DFT results

crystal, space group, method, result
La8Sn5P (lanthanum tin phosphide), No. 82, r²SCAN, cell volume per atom 32.8 A^3/atom
Ca4AuInN2, Amm2, HSE, calculated E_gap 0.00 eV
YbRh2SiP, I4mm, r²SCAN, average volume of ytterbium atoms by Bader partitioning 14.6 Å³; average volume of rhodium atoms by Bader partitioning 17.3 Å³; average volume of silicon atoms by Bader partitioning 12.0 Å³; average volume of phosphorus atoms by Bader partitioning 17.3 Å³
NpSe2Cl2, No. 12, r²SCAN+rVV10, shear modulus of elasticity 10.2 GPa; Young's modulus of elasticity 26.2 GPa; Poisson's coefficient ν 0.28; density 5.54 g cm⁻³; B 18.7 GPa; universal elastic anisotropy index 0.85